Simulation summary

Crystal  Space group  System  Theory  Result  measured
ordered W0.5Mo0.5O3  P2_1, No. 4  -  r2SCAN  crystal density 5.84 g/cm^3; energy above the lowest-energy combination of other phases 1 meV per atom; cohesive energy 6.02 eV atom⁻¹  -
thorium diselenide (ThSe2)  Pnma, No. 62  -  r2SCAN+rVV10  crystal density 8.48 g/cm^3; cohesive energy 5.96 eV atom⁻¹  density 8.5 g/cm³
Cu2CdSiSe2S2  C2  -  r2SCAN+rVV10  crystal density 4.98 g/cm^3; energy above the lowest-energy combination of other phases 12 meV per atom; cohesive energy 3.79 eV atom⁻¹  -
MgMo3B8  Fmmm, No. 69  -  r2SCAN  crystal density 6.32 g/cm^3; cohesive energy 6.01 eV atom⁻¹; electronic density of states at the Fermi level N(EF) 0.347 per eV per atom  -
Li2Mg3Ge2Se8  P2_1, No. 4  -  r2SCAN  crystal density 3.74 g/cm^3; energy above the lowest-energy combination of other phases 34 meV per atom; cohesive energy 3.41 eV atom⁻¹  -
TiNbPt3  I4mm, No. 107  -  PBEsol  crystal density 15.73 g/cm^3; energy above the lowest-energy combination of other phases 99 meV per atom; electronic density of states at the Fermi level N(EF) 0.70 per eV per atom  -
Na2Ta3N4  P-3m1  -  r2SCAN+rVV10  crystal density 9.15 g/cm^3; energy above the lowest-energy combination of other phases 226 meV per atom; cohesive energy 6.09 eV atom⁻¹; electronic density of states at the Fermi level N(EF) 0.17 per eV per atom  -
La3YS6  C2/m, No. 12  -  r2SCAN  crystal density 3.90 g/cm^3; energy above the lowest-energy combination of other phases 129 meV per atom; cohesive energy 5.73 eV atom⁻¹  -
LaCu3Ni4O12  Im-3, No. 204  -  r2SCAN  crystal density 6.68 g/cm^3; energy above the lowest-energy combination of other phases -17 meV per atom; cohesive energy 4.71 eV atom⁻¹; electronic density of states at the Fermi level N(EF) 0.17 per eV per atom  -
Ag7PtF4  P3m1, No. 156  treated as non-magnetic  r2SCAN  crystal density 9.67 g/cm^3; cohesive energy 3.17 eV atom⁻¹; electronic density of states at the Fermi level N(EF) 0.182 per eV per atom  -
Co2ZrIn  Fm-3m, No. 225  -  r2SCAN  crystal density 8.61 g/cm^3; energy above the lowest-energy combination of other phases -34 meV per atom; cohesive energy 4.69 eV atom⁻¹; electronic density of states at the Fermi level N(EF) 0.28 per eV per atom  -
Rb12Na5MoBi6  P-62m, No. 189  -  r2SCAN+rVV10  crystal density 4.13 g/cm^3; energy above the lowest-energy combination of other phases 137 meV per atom; cohesive energy 1.88 eV atom⁻¹; electronic density of states at the Fermi level N(EF) 0.05 per eV per atom  -
Mg15GaTe16  C2/m, No. 12  -  r2SCAN  crystal density 3.78 g/cm^3; energy above the lowest-energy combination of other phases 39 meV per atom; cohesive energy 3.01 eV atom⁻¹  -
BaPdSe  P2_13, No. 198  -  r2SCAN  crystal density 6.60 g/cm^3; energy above the lowest-energy combination of other phases 294 meV per atom; cohesive energy 4.19 eV atom⁻¹  -
Zr5ZnSn3  P6_3/mcm, No. 193  -  r2SCAN  crystal density 7.60 g/cm^3; energy above the lowest-energy combination of other phases -49 meV per atom; cohesive energy 5.06 eV atom⁻¹; electronic density of states at the Fermi level N(EF) 0.67 per eV per atom  -
KTl7U2O10  Cm, No. 8  -  r2SCAN  crystal density 8.99 g/cm^3; energy above the lowest-energy combination of other phases 66 meV per atom; cohesive energy 4.59 eV atom⁻¹  -
CsAgZrSeS2  P2_1/m, No. 11  -  r2SCAN  crystal density 4.84 g/cm^3; energy above the lowest-energy combination of other phases -16 meV per atom; cohesive energy 4.33 eV atom⁻¹  -
Tc6CoIr3  P2_1/m, No. 11  -  r2SCAN  crystal density 14.71 g/cm^3; electronic density of states at the Fermi level N(EF) 0.57 per eV per atom  -
barium bismuth titanate (BaBi4Ti4O15)  Cc, No. 9  -  r2SCAN  crystal density 7.41 g/cm^3; energy above the lowest-energy combination of other phases 13 meV per atom; cohesive energy 5.53 eV atom⁻¹  BaBi4Ti4O15 (bismuth layer structure): density 7.473 g/cm³ (theoretical (X-ray) density)
Li2Mg2Hg3Al2S9  P1, No. 1  -  r2SCAN+rVV10  crystal density 4.22 g/cm^3; cohesive energy 3.52 eV atom⁻¹  -
CoHf29N40  C2/m  -  r2SCAN  crystal density 10.57 g/cm^3; energy above the lowest-energy combination of other phases 47 meV per atom; cohesive energy 7.21 eV atom⁻¹  -
Cs2Au2TiTe4  P42/mcm  -  r2SCAN+rVV10  crystal density 6.61 g/cm^3; energy above the lowest-energy combination of other phases -24 meV per atom; cohesive energy 3.51 eV atom⁻¹  -
CsMg5H11  P2_1, No. 4  -  r2SCAN+rVV10  crystal density 2.12 g/cm^3; energy above the lowest-energy combination of other phases 38 meV per atom; cohesive energy 2.36 eV atom⁻¹  -
SrCu2Si2  I4/mmm  -  r2SCAN  crystal density 5.21 g/cm^3; energy above the lowest-energy combination of other phases 16 meV per atom; cohesive energy 4.16 eV atom⁻¹; electronic density of states at the Fermi level N(EF) 0.31 per eV per atom  -
CuBe3CoO5  P6_3mc, No. 186  -  r2SCAN+U  crystal density 4.76 g/cm^3; energy above the lowest-energy combination of other phases 18 meV per atom  -
SmCo2Ge2  I4/mmm, No. 139  -  r2SCAN  crystal density 8.44 g/cm^3; energy above the lowest-energy combination of other phases -47 meV per atom; electronic density of states at the Fermi level N(EF) 0.52 per eV per atom  -
Mg5Ge2Te2  Cmce  -  r2SCAN  crystal density 4.34 g/cm^3; energy above the lowest-energy combination of other phases 169 meV per atom; cohesive energy 2.79 eV atom⁻¹; electronic density of states at the Fermi level N(EF) 0.09 per eV per atom  -
GdZn2CoN16H32Cl8  P2/m, No. 10  -  r2SCAN+rVV10  crystal density 2.55 g/cm^3; energy above the lowest-energy combination of other phases 171 meV per atom; cohesive energy 3.42 eV atom⁻¹  -
Pa2SnO6  P-1  -  r2SCAN+rVV10  crystal density 8.71 g/cm^3; energy above the lowest-energy combination of other phases 51 meV per atom; cohesive energy 7.11 eV atom⁻¹  -
CuGa3O5  C2/m, No. 12  -  r2SCAN+U+rVV10  crystal density 6.10 g/cm^3; energy above the lowest-energy combination of other phases 14 meV per atom  -
Co2NiSb3  P63/mcm  -  r2SCAN  crystal density 8.94 g/cm^3; energy above the lowest-energy combination of other phases 47 meV per atom; cohesive energy 3.70 eV atom⁻¹; electronic density of states at the Fermi level N(EF) 0.44 per eV per atom  -
Bi2MgTe4  Cmc2_1, No. 36  -  r2SCAN+rVV10  crystal density 6.77 g/cm^3; energy above the lowest-energy combination of other phases 30 meV per atom; cohesive energy 2.87 eV atom⁻¹  -